First-principles data

We ran HSE06 hybrid DFT on a tellurium interstitial in Be1 Hg1 Te2 (#122) and found that its transition level ε(+2/+1) measured from the VBM is 0.27 eV, its transition level ε(+2/+1) measured down from the CBM is 1.64 eV, its transition level ε(+1/0) measured from the VBM is 0.51 eV, its transition level ε(+1/0) measured down from the CBM is 1.40 eV, its transition level ε(0/-2) measured from the VBM is 1.80 eV and its transition level ε(0/-2) measured down from the CBM is 0.10 eV.
When a (10-2)-oriented surface of Ag1 F5 Sn1 (#15) (F-terminated, with AgSnF3 beneath) is calculated with r2SCAN meta-GGA, the specific surface energy is 0.42 J/m².
We ran r2SCAN meta-GGA on a (10-1)-oriented surface of α-copper(II) pyrophosphate (O-terminated, with O (out of CuO), O (out of PO), P (out of PO), Cu (out of CuO) and O beneath) and found that its magnetic moment within the atomic spheres of the uppermost Cu atoms is 0.63 μB.
We ran r2SCAN with HSE06 band edges on an aluminum-for-germanium substitution in argutite (germania) (in the growth limit that most favours this defect) (remark: further charges may be stable) and found that its formation energy (EF = Eg/2) is 0.32 eV.
We ran r2SCAN+rVV10 on the (010) surface of Ag2TeSeS2 (Cc) (ending in S over Ag) and found that its scalar surface stress ½ Tr f (positive if tensile) is 0.0 N/m.
We ran HSE06 hybrid DFT on an oxygen divacancy in low quartz (silica) and found that its Eb (energy cost of separating the pair) for Fermi energy at mid-gap is 0.18 eV, its Eb (energy cost of separating the pair) for Fermi energy at the conduction band edge is 0.56 eV and its Eb (energy cost of separating the pair) for neutral pair from neutral constituents is 0.18 eV.
We ran r2SCAN meta-GGA on a (132)-oriented surface of monoclinic Cu6Sn5 (Cu6Sn5-terminated, with Cu6Sn5 beneath) and found that its scalar surface stress ½ Tr f (positive if tensile) is 1.1 N/m.
When Tl vacancy in Li3TlTiS4 (P-43m) (in the growth that favours it most) is calculated with r2SCAN+rVV10 with HSE06 band edges (remark: further charges may be stable), the charge-state -1 formation energy (EF at the VB maximum) is 2.30 eV.
When zinc on the silicon site in stannite-type copper zinc silicon sulfide is calculated with HSE06 hybrid DFT, the transition level ε(-1/-2) measured from the VBM is 0.86 eV and the transition level ε(-1/-2) measured down from the CBM is 1.68 eV.
We ran HSE06 hybrid DFT on a (001)-oriented surface of Al2 N4 Sr3 (#52) (terminated by 2 Sr, with Sr beneath, from the bulk band edges) and found that its IP is 2.71 eV.
When Ni on Si's site in orthorhombic Ba2SiO4 (Pnma) is calculated with HSE06 hybrid DFT, the transition level ε(-2/-3) measured from the VBM is 5.30 eV and the transition level ε(-2/-3) measured down from the CBM is 1.12 eV.
We ran HSE06 hybrid DFT on a (011)-oriented surface of Br2 F10 Ge1 (#14) (terminated by F (out of 3 F), with F, Br, F, F, 2 F (out of 3 F) and BrF beneath, from the bulk band edges) and found that its EA is 4.65 eV.
When a strontium-for-zirconium substitution neighboring interstitial fluorine in monoclinic zirconium dioxide (#14) is calculated with HSE06 hybrid DFT (remark: Sr_Zr–F_i(-1) can rearrange into a lower defect; the host may rearrange around Sr_Zr–F_i(-1); Sr_Zr–F_i can rearrange into a lower defect; the host may rearrange around Sr_Zr(0); F_i can rearrange into a lower defect), the Eb (energy cost of separating the pair) for (Sr_{Zr}-F_{i}) (q = -1) formed from Sr_{Zr} (q = 0) + F_{i} (q = -1) is 2.28 eV.
We ran r2SCAN with HSE06 band edges on Sr vacancy in Sr3Ga3SbSi2O14 (P321) and found that its ZPL (e⁻ capture at q = -1) is 3.51 eV, its lattice reorganization energy λ (e⁻ capture, initial q = -1) is 1.46 eV, its mean energy of the phonons coupled to electron capture by a center of charge -1 is 55 meV, its lower bound on the Huang–Rhys factor S for electron capture in charge state -1 is 26.4, its classical energy barrier to non-radiative electron capture by the defect in charge state -1 is 0.72 eV and its PL peak position for radiative electron capture by the -1 charge state is 2.05 eV.
When Li on Mg's site in BaSrMgSi2O7 (P21) is calculated with r2SCAN with HSE06 band edges (remark: further charges may be stable), the emission FWHM at 300 K for electron capture in charge state 0 is 0.83 eV.
When the (110) surface of SrCaSn2O6 (Pmn21) (ending in Sr (out of SrO) over O, O (out of SrO) and O, from the bulk band edges) is calculated with r2SCAN meta-GGA, the EA is 3.60 eV.